Simulation summary

We ran SCAN on CaNb$_4$O$_{14}$Si$_2$Sr$_3$ (P2$_1$, No. 4) and found that its formation energy per atom is -3.04 eV/atom. We ran HSE06 on palladium monoselenide (PdSe) (P4$_2$/mbc, No. 135) and found that its formation energy per atom is -0.50 eV/atom. When Ge$_3$Ru$_4$Si (R3, No. 146) is calculated with HSE06, the formation energy per atom is -0.55 eV/atom. We ran SCAN on CuGaGeP$_4$Si (Pc, No. 7) and found that its formation energy per atom is -0.27 eV/atom. When In$_3$Se$_2$Te$_2$ (C2/m, No. 12) is calculated with r2SCAN+rVV10, the formation energy per atom is -0.51 eV/atom. When Mg$_2$Nb$_3$O$_{20}$Pb$_4$Sb (Pc, No. 7) is calculated with r2SCAN, the formation energy per atom is -2.00 eV/atom. We ran r2SCAN+rVV10 on GeMgS$_2$ (R-3m, No. 166) and found that its formation energy per atom is -0.88 eV/atom. We ran PBEsol on MoPt2-type Pt$_2$W and found that its formation energy per atom is -0.38 eV/atom. When Ag$_3$Au$_6$Zn (P2$_1$/m, No. 11) is calculated with r2SCAN, the formation energy per atom is -0.10 eV/atom. When CHf$_2$S$_2$ (P-3m1, No. 164) is calculated with r2SCAN+rVV10, the formation energy per atom is -1.43 eV/atom. When Al$_2$Li$_2$Ni$_9$O$_{24}$Zn$_{11}$ (P-3m1, No. 164) is calculated with r2SCAN+U, the formation energy per atom is -1.68 eV/atom. When Ta5B6 (Cmmm) is calculated with r2SCAN, the formation energy per atom is -0.85 eV/atom.